Simulation summary

r2SCAN with HSE06's shift gives amorphous Hf₂₀Ba₁₂.₃Al₆.₂O₆₁.₅ (remark: a learned potential made the glass) a theoretical Tauc gap of 5.56 eV and a refractive index at 633 nm of 1.896. r2SCAN with HSE06's shift gives amorphous Hf₂₀.₈Y₁₂.₉Al₂.₂O₆₄.₂ (remark: a learned potential made the glass) a theoretical Tauc gap of 5.58 eV and a refractive index at 633 nm of 2.033. r2SCAN with HSE06's shift gives amorphous Al66Ta21Hf13 oxide (remark: a learned potential made the glass) a theoretical Tauc gap of 4.94 eV and a refractive index at 633 nm of 1.871. r2SCAN with HSE06's shift predicts that amorphous Si₂₂.₁B₁₁Y₂.₅O₆₄.₄ (remark: a learned potential made the glass) has a theoretical Tauc gap of 6.91 eV and a refractive index at 633 nm of 1.494. r2SCAN with HSE06's shift gives amorphous Hf₁₂.₂Sc₁₂.₂Ta₉.₅O₆₆.₂ (remark: a learned potential made the glass) a theoretical Tauc gap of 5.00 eV and a refractive index at 633 nm of 2.110. r2SCAN with HSE06's shift predicts that amorphous Si₂₆.₉B₃.₅Al₂.₈Mg₁.₇O₆₅ (remark: a learned potential made the glass) has a theoretical Tauc gap of 7.34 eV and a refractive index at 633 nm of 1.489. r2SCAN with HSE06's shift predicts that amorphous Y63Ta27Al10 oxide (remark: a learned potential made the glass) has a theoretical Tauc gap of 5.13 eV and a refractive index at 633 nm of 2.017. r2SCAN with HSE06's shift predicts that amorphous Si34Ge26Se40 (remark: a learned potential made the glass; this method failed a lab check: Tauc gap, between like materials) has a theoretical Tauc gap of 1.14 eV. r2SCAN with HSE06's shift predicts that amorphous Zr₁₀Hf₉.₃Si₇.₃Ti₆.₇O₆₆.₇ (remark: a learned potential made the glass) has a theoretical Tauc gap of 4.47 eV and a refractive index at 633 nm of 2.060. r2SCAN with HSE06's shift gives amorphous Ti₁₂.₃Ta₁₀.₉La₆.₁Ba₄.₈O₆₅.₉ (remark: a learned potential made the glass) a theoretical Tauc gap of 4.49 eV and a refractive index at 633 nm of 2.101. r2SCAN with HSE06's shift gives amorphous Al53Nb47 oxide (remark: a learned potential made the glass) a theoretical Tauc gap of 4.38 eV and a refractive index at 633 nm of 1.981. r2SCAN with HSE06's shift gives amorphous Si₂₇.₄Mg₁₂.₆B₂.₁O₃₂.₄N₂₅.₅ (remark: a learned potential made the glass) a theoretical Tauc gap of 5.00 eV and a refractive index at 633 nm of 1.771.